clean Cu(111), Ni atom (bonded to 4 C, and to 3 Cu of the surface) of intact adsorbed Ni(CO)4, coverage 1.14 per nm²; PBEsol ΔSCF on r²SCAN+rVV10 geometries (remark: not checked against measurements; less sure for a transition metal in a compound); core-level Ni 2p3/2 binding-energy shift (relative to Ni bonded to 4 C in gaseous Ni(CO)4, after adding the adsorbate-free surface's work function): -2.60 eV
hydroxyl-covered monoclinic HfO2(-111) with OH densities of 2.3 nm⁻² (terminal) and 2.3 nm⁻² (bridging), Ni atom (in C3NiO3; bonded to 3 C, and to O of the surface) of the adsorbed product of the step Ni(CO)4 → Ni(CO)3* + CO, coverage 0.76 per nm²; r²SCAN ΔSCF on r²SCAN+rVV10 geometries (remark: not checked against measurements; the product may have lower forms; less sure for a transition metal in a compound); core-level Ni 2p3/2 binding-energy shift (relative to Ni bonded to 4 C in gaseous Ni(CO)4): -2.00 eV; initial-state part of the Ni 2p3/2 shift (relative to Ni bonded to 4 C in gaseous Ni(CO)4): -0.90 eV; final-state (screening) part of the Ni 2p3/2 shift (relative to Ni bonded to 4 C in gaseous Ni(CO)4): -1.10 eV
clean Ni(111), surface Ni atom (bonded to 9 Ni, and to O and C of the adsorbate; 0.1 Å above the adsorbate-free surface's top heavy atom) beside the adsorbed product of the step CoCp(CO)2 → Co(C5H5)(CO)* + CO*, coverage 1.20 per nm²; r²SCAN ΔSCF on r²SCAN+rVV10 geometries (remark: its lab check passed, but had no case like this; the product may have lower forms; about the mean of a spin-split line); core-level Ni 2p3/2 binding-energy shift (relative to the substrate's own line): -0.08 eV; initial-state part of the Ni 2p3/2 shift (relative to the substrate's own line): -0.11 eV; final-state (screening) part of the Ni 2p3/2 shift (relative to the substrate's own line): 0.03 eV
Si(100)-(2×1) with one OH and one H coadsorbed on each dimer in a non-alternating arrangement along the row, Ni atom (in C10H10Ni; bonded to 8 C) of reacted NiCp2 (inserted into a surface Si-Si bond), coverage 0.85 per nm²; PBEsol ΔSCF on r²SCAN+rVV10 geometries (remark: not checked against measurements; the surface is metastable, as it has a lower form; other products may be lower; less sure for a transition metal in a compound); core-level Ni 2p3/2 binding-energy shift (relative to Ni bonded to 4 C in gaseous Ni(CO)4): -3.72 eV